DFT results

Formula	Functional	Remark	Valence offset (film less substrate) [eV]	Conduction offset (film less substrate) [eV]
InGaP2(100) [zincblende (110)] grown on ZnSnAs2(110)	r²SCAN+rVV10 with HSE06 band edges	not checked against measurements	-0.51	0.63
CsF(100) grown on MgGeP2(001)	r²SCAN+rVV10 with HSE06 band edges	-	-4.23	1.03
AgGaS2(110) grown on ZnGeP2(110)	r²SCAN+rVV10 with dielectric-dependent hybrid r²SCAN band edges	this method missed its lab check	-0.93	-0.15
Pb3O4(100) grown on tetragonal BaTiO3(110)	r²SCAN+rVV10 with HSE06 band edges	-	0.56	-0.98